Computed values

Task: estimate the r2SCAN+SOC result for ordered MgS0.5Te0.5 [#160] (remark: doubtful: it includes the strain energy of another functional's geometry).
Answer: formation energy from the elements -1.29 eV per atom